Computed values

Q: What does DFT-r2SCAN give for Cu2MgSe2 (R-3m, No. 166)?
A: The hole conductivity effective mass (directional harmonic mean) is 0.554 m_0.

Task: estimate the r2SCAN+D3(BJ)-ATM+SOC result for AlTlSrTeSe3 (Aem2, No. 39).
Answer: hole conductivity effective mass (directional harmonic mean) 0.489 m_0

Q: What does SCAN give for Al2Ga2P3Sb (R3m, No. 160)?
A: The hole conductivity effective mass (directional harmonic mean) is 0.261 m_0.

Q: What does DFT-PBEsol give for RbInAsH (P3m1) (remark: doubtful)?
A: The hole conductivity effective mass (directional harmonic mean) is 0.203 m_0.

Q: What does DFT-PBEsol give for GaZnMgAgS4 (I-4, No. 82)?
A: The hole conductivity effective mass (directional harmonic mean) is 0.554 m_0, the modulus of rigidity (Hill average) is 23.23 GPa, the VRH-averaged elastic modulus E is 62.72 GPa, the highest Γ-point phonon frequency of the simulation cell is 352.1 1/cm, the formation energy referenced to the I-42m phases of AgZn2GaS4 and AgMg2GaS4 is -0.409 meV atom⁻¹ and the VRH Poisson's ratio is 0.350.

Task: estimate the DFT-r2SCAN result for Ga2CaSe4 (P-42m, No. 111) (remark: doubtful).
Answer: hole conductivity effective mass (directional harmonic mean) 1.122 m_0

Task: estimate the r2SCAN+D3(BJ) result for BaSrZn2O2S2 (P3m1).
Answer: hole conductivity effective mass (directional harmonic mean) 1.349 m_0

Task: estimate the r2SCAN+D3(BJ) result for Te5Se3O16 (Pm, No. 6) (remark: doubtful).
Answer: hole conductivity effective mass (directional harmonic mean) 1.231 m_0

Task: estimate the DFT-r2SCAN result for Mg3HgS3Te (R3m, No. 160).
Answer: hole conductivity effective mass (directional harmonic mean) 0.286 m_0

Task: estimate the SCAN+rVV10 result for HgMgLiP (F-43m, No. 216).
Answer: hole conductivity effective mass (directional harmonic mean) 0.089 m_0

Task: estimate the HISS result for AlGa2InP3Sb (Cm, No. 8).
Answer: hole conductivity effective mass (directional harmonic mean) 0.240 m_0, highest Γ-point phonon frequency of the simulation cell 406.4 1/cm and formation energy referenced to the R3m phases of In3AlP3Sb and Ga3AlP3Sb 14.80 meV atom⁻¹

Task: estimate the DFT-HSE06 result for Zn4Mg2Se5Te (P3, No. 143).
Answer: hole conductivity effective mass (directional harmonic mean) 0.389 m_0, modulus of rigidity (Hill average) 22.55 GPa, VRH-averaged elastic modulus E 59.43 GPa, elastic tensor component C11 87.26 GPa, elastic tensor component C12 42.47 GPa and elastic tensor component C13 33.55 GPa